compound & symmetry & system & theory & remark & result \\
\hline
amorphous Ga-Zn-O with Ga:Zn = 2:1 & - & O atom (neighbours Ga at 1.85 Å (which has 4 O), Ga at 1.87 Å (4 O), Ga at 2.20 Å (5 O), Zn at 2.28 Å (6 O)), defect-free, quenched sample 1, 1 eV broadening, energy scale calibrated to ZnO's measured peak & r2SCAN with a full core hole & not checked against measurements; a learned potential made the glass & peak photoabsorption cross section in the single-peaked O K-edge spectrum 1.26 Mb \\
monoclinic ZrO$_{2}$ & - & scandium–silicon defect pair (Sc$_{Zr}$–Si$_{Zr}$), charge -1, C1 symmetry & HSE06 at r2SCAN's lattice & - & average distance between the defect Si atom and 3 neighboring O atoms 1.645 Å \\
amorphous In-Ga-Zn-O (In:Ga:Zn = 2:1:2) & - & O atom (bonded to 2 In and 1 Ga; 3.55 Å from the defect) at interstitial H (charge +1; as a hydroxyl; nearest metals Ga at 2.5 Å, Ga at 2.5 Å, Zn at 2.6 Å, In at 2.7 Å and In at 2.7 Å) & HSE06 on r2SCAN geometries & such values missed their lab check; a learned potential made the glass; includes a lasting rearrangement of the glass & ¹⁷O QCC (C_Q) 5.22 MHz \\
reaction SiH3CH3* → CH3* + SiH3* on Ru/Si-terminated CsCl-type RuSi(110) precovered with 6.2 CO per nm² & - & 0.97 nm² cell & rev-vdW-DF2 & this method missed its lab check on clean surfaces' barriers; the surface itself rearranges & E$_{a}$ of the reverse step, with the products adsorbed apart as the reference 1.35 eV; saddle-point energy with respect to the gaseous reactant 0.47 eV; ΔE$_{a}$,app (covered − clean), with gas-phase reference states 0.73 eV \\
PtAl$_{2}$ & Fm$\bar{3}$m, No. 225 & free-standing 1.46 nm thick (110) film, 7 atomic layers, 300 K, current along [001] & PBEsol + non-self-consistent spin-orbit coupling on rescaled r2SCAN geometries & not checked against measurements & ballistic conductance per unit width 9.98 G₀/nm; ballistic conductance normalised to cross-sectional area 0.530 ×10¹⁵ S/m²; ballistic conductance per unit area normalised by its bulk value 0.610; conductivity relative to bulk at the same constant relaxation time 0.372 \\
stibnite Sb2S3 & Pnma & interstitial As, with the pure elements as reservoirs & hybrid DFT (HSE06) & a lower state may be missing; not checked against measurements & formation energy for E$_{F}$ in the middle of the band gap 1.44 eV; most stable charge state with the Fermi level at midgap 1 e; formation energy in the +3 charge state with the Fermi level at the valence band maximum -1.22 eV; formation energy in the +1 charge state with the Fermi level at the valence band maximum 0.52 eV; formation energy in the -1 charge state with the Fermi level at the valence band maximum 2.91 eV; formation energy in the -3 charge state with the Fermi level at the valence band maximum 5.75 eV \\
SiO$_{2}$/Si(110) & - & O atom (bonded to 2 Si at 1.61 to 1.65 Å with an angle of 152°; 3.4 Å from the defect's centre; 0.4 Å into the amorphous SiO2 from the interface) at interstitial O (charge 0; 0.7 Å into the Si from the interface) in a stack & HSE06 ΔSCF & atoms' shifts narrowly missed their lab check; one small model of the interface & O 1s binding energy shift relative to the average inside the defect-free amorphous SiO$_{2}$ -0.92 eV \\
aluminum and hydrogen co-doped monoclinic ZrO$_{2}$ (P21/c) with cation-site and anion-site dopant fractions of 6.25% and 3.12% respectively & - & stress-free, one quasi-random Zr30Al2O62H2 cell & DFT (LDA) & not checked against measurements & total energy difference with respect to the polar Pca2_1 polymorph -28.0 meV per formula unit \\
MgO & - & sodium dopant on a magnesium site (Na$_{Mg}$), charge -1 & r2SCAN + T-matrix & not checked against measurements; the defect's scattering is probably a little low; a charged defect's resonance can depend on the cell's size & lowest resonant phonon-scattering frequency, sharp or broad, from the scattering phase shifts 9.1 THz \\
cleavage of the Si-O bond in Si(CH$_{2}$OH)(OH)$_{2}$-OSiH$_{3}$ by aqueous HF$_{2}$⁻, a cluster model for low-k dielectrics and silane monolayers & - & 3 further explicit waters, etchant at 1 mol/L, associative path & r2SCAN-D4/SMD//B3LYP-D4 & this method missed its lab check & overall free-energy barrier ΔG‡ (25 °C, largest climb from the reactants or any earlier minimum) 34.8 kJ mol⁻¹; log10(k$_{Eyring}$/s⁻¹) per bond at 25 °C with 1 mol/L etchant 6.7 \\
monolayer of SnS-type PbSnS$_{2}$ with Sn and S in the top sublayer and Pb and S in the bottom sublayer, containing an uncharged 180° domain wall & - & started on a row with a lower metal, two walls per 10 cells & DFT (LDA) & not checked against measurements; the walls overlap; the wall may be at a saddle, and functionals differ widely & domain wall energy (negative if stripe domains are favored) 1.61 meV/Å; peak polar displacement between the walls normalised to that of the uniformly polarised layer 0.32 \\
ZrB$_{2}$ & P6/mmm, No. 191 & sodium diffusion via vacancies, on Zr's site, paired with a vacancy of Zr & optB86b-vdW on r2SCAN geometries & not checked against measurements; a lower, disordered structure isn't counted; activation energies built on it missed their lab check & migration energy in the (001) plane 4.89 eV; upper-bound activation energy for migration in three dimensions 8.30 eV; maximum saddle-point energy of the dopant-moving jumps, with the lowest dopant–vacancy pair as zero 1.98 eV \\
GaSb & - & silver dopant on a gallium site (Ag$_{Ga}$) & r2SCAN+rVV10 & the spin is unsure & unpaired electron count at charge -1 1; unpaired electron count at charge -2 0.0; local magnetic moment on the Ag atom in charge state -1, within its PAW sphere 0.07 μ_B \\
hydroxylated m-HfO$_{2}$(001) (7.6 bridging OH nm⁻²) & - & reaction O-H* + O-SiH3* → (O)2SiH2* + H2 (later ligand exchange; following O-H* + SiH3(NiPr2) → O-SiH3* + HNiPr2; the grafted Si is bonded to one O of the surface), 1.06 nm² cell & r2SCAN+rVV10 & may be largely strain & length of the newly formed Si–O bond in the product 1.73 Å \\
gaseous OsS & - & name: osmium monosulfide & binary-encounter-Bethe (BEB) theory on G0W0 levels//ωB97X-D3(BJ) & not checked against measurements & peak value of the total electron ionisation cross-section Q$_{ion}$ 10.9 Å²; energy of the electron-impact ionisation cross-section maximum 60 eV \\
Si–O bond cleavage in SiF$_{3}$-OSiH$_{3}$ (a cluster model of SiO$_{2}$) by F⁻ in aqueous solution & - & 4 further explicit waters, etchant at 1 mol/L, associative path & LC-ωPBE-D3(BJ)/SMD//B3LYP-D4 & this method missed its lab check; in ωB97M-V/SMD it lies below a neighboring minimum, so is no barrier from that side & Gibbs energy ΔG of transition state 3 (involving 2 hydrogen transfers) at 25 °C referenced to the reactants at infinite separation 0.0 kJ mol⁻¹; free energy of the H-transfer transition state TS4 relative to the isolated reactants at 25 °C -3.9 kJ mol⁻¹ \\